First-principles data

magnesium silver titanium sulfide (MgAg<sub>2</sub>TiS<sub>4</sub>) in I-42m, tetragonal
functional: DFT-r2SCAN
remark: without LO-TO splitting
highest phonon wavenumber at q = 0 (without LO–TO splitting): 409 1/cm

intermetallic TaPt<sub>8</sub> in I4/mmm, tetragonal, -0.8% uniaxial strain along [100]
functional: PET-OMat-S (machine-learned potential)
E<sub>strain</sub>: 0.734 meV atom⁻¹
stress along the uniaxial loading direction (positive for tension): -1.913 GPa